Calculations on monoclinic Rb2SrPb2Se4 (rubidium strontium lead selenide) (C2/m) with DFT-r2SCAN yield a lowest zone-centre optic mode frequency (negative when imaginary) of 28.26 1/cm.
With DFT-PBEsol, we obtain for Rb2PdO2 (Cmc21) (on the lattice of K2PdO2) a lowest zone-centre optic mode frequency (negative when imaginary) of 21.18 1/cm.
With DFT-HSE06, we obtain for hexagonal intermetallic HfAu2 (P6/mmm) (lattice parameters set to HfCu2 values) a lowest zone-centre optic mode frequency (negative when imaginary) of 22.56 1/cm.
With DFT-r2SCAN, we obtain for trigonal GaNPSb (P3m1) a lowest zone-centre optic mode frequency (negative when imaginary) of 36.30 1/cm.
With DFT-r2SCAN, we obtain for rock-salt CdS (+1.5% uniaxial strain parallel to [001]) a lowest zone-centre optic mode frequency (negative when imaginary) of 104.6 1/cm.
With DFT-PBEsol, we obtain for Y3PdAg2 (P4/mmm) (on the lattice of Y3PdZn2) a lowest zone-centre optic mode frequency (negative when imaginary) of 62.77 1/cm.
Calculations on Sn7Si (R3m) (+1.5% biaxial strain in the (11-20) plane, other dimensions held) with DFT-r2SCAN yield a lowest zone-centre optic mode frequency (negative when imaginary) of 32.09 1/cm.
With PET-OMat-S+D3(BJ) (machine-learned potential), we obtain for rhombohedral AgSnP (silver tin phosphide) (R3m) a lowest zone-centre optic mode frequency (negative when imaginary) of 49.02 1/cm.
Calculations on monoclinic In2O3 (indium oxide) (C2/m) with DFT-PBEsol yield a lowest zone-centre optic mode frequency (negative when imaginary) of 43.99 1/cm.
Calculations on orthorhombic intermetallic Ti5VNiPd (Pmm2) (biaxially strained by +3% in the (100) plane) with PET-OMat-S (machine-learned potential) yield a lowest zone-centre optic mode frequency (negative when imaginary) of 122.7 1/cm.
With DFT-r2SCAN, we obtain for wurtzite MnO (remark: not the ground state) a lowest zone-centre optic mode frequency (negative when imaginary) of 98.44 1/cm.
With PET-MAD-S 1.6 (machine-learned potential), we obtain for LiZrRhSi (F-43m) a lowest zone-centre optic mode frequency (negative when imaginary) of 179.5 1/cm, an average κL at 300 K of 3.669 W/(m K) and an average lattice thermal conductivity of the isotopically pure crystal at 300 K of 3.700 W/(m K).
With DFT-HSE06, we obtain for cubic intermetallic LaZnCu4 (F-43m) a lowest zone-centre optic mode frequency (negative when imaginary) of 93.36 1/cm.
With DFT-PBEsol, we obtain for cubic intermetallic InSnCu4 (F-43m) a lowest zone-centre optic mode frequency (negative when imaginary) of 56.46 1/cm.
Calculations on C54 Ge2Ti (biaxially strained by -0.5% in the (001) plane) with DFT-PBEsol yield a lowest zone-centre optic mode frequency (negative when imaginary) of 96.57 1/cm.
With DFT-r2SCAN, we obtain for B2NP (P-4m2) (at 2 GPa) a lowest zone-centre optic mode frequency (negative when imaginary) of 271.0 1/cm, an average κL at 300 K of 87.68 W/(m K), a basal-plane (⊥ c) lattice thermal conductivity at T = 300 K of 95.94 W/(m K), a κL,c(300 K) of 71.17 W/(m K) and an average lattice thermal conductivity of the isotopically pure crystal at 300 K of 92.73 W/(m K).
Calculations on cubic RbTaF3 (rubidium tantalum fluoride) (Pm-3m) (biaxially strained by -0.75% in the (001) plane) with DFT-HSE06 yield a lowest zone-centre optic mode frequency (negative when imaginary) of 71.51 1/cm.
Calculations on tetragonal intermetallic TiRhAg2 (I4/mmm) (at 1.5 GPa) with DFT-HSE06 yield a lowest zone-centre optic mode frequency (negative when imaginary) of -71.37 1/cm.
Calculations on tetragonal Rb2TiBr6 (rubidium titanium bromide) (I4/m) with DFT-PBEsol yield a lowest zone-centre optic mode frequency (negative when imaginary) of 18.31 1/cm, an average high-frequency dielectric constant of 4.335 and a long-wavelength refractive index n∞ averaged over polarisation directions of 2.082.
Calculations on rhombohedral intermetallic Mg2Pb3 (R-3m) (sheared by +3.6% between the [0001] and [11-20] axes) with DFT-r2SCAN yield a lowest zone-centre optic mode frequency (negative when imaginary) of 13.43 1/cm.
With PET-MAD-S 1.6 (machine-learned potential), we obtain for orthorhombic intermetallic Y2Au2Zn (Cmmm) a lowest zone-centre optic mode frequency (negative when imaginary) of 60.35 1/cm.
With MACE-MPA-0 (machine-learned potential), we obtain for tetragonal LaO4Sb (I41/a) a lowest zone-centre optic mode frequency (negative when imaginary) of 67.62 1/cm.
With PET-OMAD-S (machine-learned potential), we obtain for tetragonal AlMo2Ru4Si5 (I4/mmm) a lowest zone-centre optic mode frequency (negative when imaginary) of 95.66 1/cm.
Calculations on ScCdPd4 (F-43m) (on the lattice of ScCdNi4) with DFT-HSE06 yield a lowest zone-centre optic mode frequency (negative when imaginary) of -85.60 1/cm.
Calculations on tetragonal intermetallic MoZn2Al (P4/mmm) (sheared by +3% between the [100] and [001] axes) with DFT-r2SCAN yield a lowest zone-centre optic mode frequency (negative when imaginary) of 168.2 1/cm.
With DFT-r2SCAN, we obtain for monoclinic PbSSe3Zn3 (Cm) a lowest zone-centre optic mode frequency (negative when imaginary) of 33.16 1/cm.
Calculations on orthorhombic IrWO5 (iridium tungsten oxide) (Amm2) with DFT-r2SCAN yield a lowest zone-centre optic mode frequency (negative when imaginary) of 81.30 1/cm.
Calculations on tetragonal intermetallic TiPtCu (P4/nmm) with DFT-PBEsol yield a lowest zone-centre optic mode frequency (negative when imaginary) of 95.02 1/cm.
With DFT-PBEsol, we obtain for cubic intermetallic LaScAl2 (Fm-3m) a lowest zone-centre optic mode frequency (negative when imaginary) of 176.4 1/cm, a total EPC strength λ of 0.243 and an average distance an electron travels between collisions at 300 K of 8.458 nm.
With PET-MAD-S 1.6 (machine-learned potential), we obtain for rhombohedral Ti3Mo3SnGe (titanium molybdenum tin germanide) (R3) a lowest zone-centre optic mode frequency (negative when imaginary) of 118.3 1/cm.
With DFT-PBEsol, we obtain for tetragonal MnRe3Ga4Si4 (manganese rhenium gallium silicide) (I4mm) (+3% uniaxial strain parallel to [110]) a lowest zone-centre optic mode frequency (negative when imaginary) of 100.7 1/cm.
With DFT-PBEsol, we obtain for rhombohedral ordered Sc0.5Al0.5N (R3m) (at 3 GPa) a lowest zone-centre optic mode frequency (negative when imaginary) of 158.2 1/cm, an average κL at 300 K of 80.61 W/(m K), a basal-plane (⊥ c) lattice thermal conductivity at T = 300 K of 95.44 W/(m K), a κL,c(300 K) of 50.96 W/(m K) and an average lattice thermal conductivity of the isotopically pure crystal at 300 K of 80.67 W/(m K).